Within DFT (LDA), MnFe2Ni3 [Amm2] (remark: doubtful: it includes the strain energy of another functional's geometry) is found to have an energy of formation of 0.1 eV per atom.

Within DFT (r2SCAN), orthorhombic InGaAs₂ [Pmc2₁, orthorhombic] is found to have an energy of formation of -0.4 eV per atom.

Within hybrid DFT (HSE06), orthorhombic Ca₄PdN₂ [Cmcm, orthorhombic] is found to have an energy of formation of -0.7 eV per atom.

tetragonal Ba₅Se₄Te [I4/m, tetragonal] was studied in DFT-PBEsol, where its energy of formation equals -2.0 eV per atom.

Within hybrid DFT (HSE06), orthorhombic Rb₄AlInGa₄ [Imm2, orthorhombic] is found to have an energy of formation of -0.1 eV per atom.

Within DFT (LDA), hexagonal CsRbLa₂O₄ [P6̄m2, hexagonal] (remark: doubtful: it includes the strain energy of another functional's geometry) is found to have an energy of formation of -2.8 eV per atom.

MnFeAu8Zn6 [I4/mmm] was studied in DFT (r2SCAN), where its energy of formation equals -0.2 eV per atom.

monoclinic Al₃InPSb₃ [Pm, monoclinic] was studied in PET-OMat-S (machine-learned potential), where its energy of formation equals -0.2 eV per atom.

Within DFT (LDA), orthorhombic CuZn₃Ga [Cmcm, orthorhombic] (remark: doubtful: it includes the strain energy of another functional's geometry) is found to have an energy of formation of 0.0 eV per atom.

tetragonal Mg₂CdZn₂Te₅ [I4̄m2, tetragonal] was studied in r2SCAN+D3(BJ)-ATM+SOC (remark: doubtful: it includes the strain energy of another functional's geometry), where its energy of formation equals -0.7 eV per atom.

Within MACE-MPA-0 (machine-learned potential), tetragonal Pt₂OCl₂ [I4₁/amd, tetragonal] is found to have an energy of formation of -0.3 eV per atom.

monoclinic InSb₂Te₃Se [Pm, monoclinic] was studied in MS1 (remark: doubtful: it includes the strain energy of another functional's geometry), where its energy of formation equals -0.2 eV per atom.

cubic TaNb₃Rh₁₂ [Im3̄m, cubic] was studied in MS1, where its energy of formation equals -0.6 eV per atom.

tetragonal SrAg₃Ga [I4mm, tetragonal] was studied in DFT-PBEsol, where its energy of formation equals -0.2 eV per atom.

Hf3TaFe4 [P4/mmm] was studied in PET-OMat-S (machine-learned potential), where its energy of formation equals -0.3 eV per atom.

cubic CuZnAs [F4̄3m, cubic] was studied in DFT (LDA) (remark: doubtful: it includes the strain energy of another functional's geometry), where its energy of formation equals 0.0 eV per atom.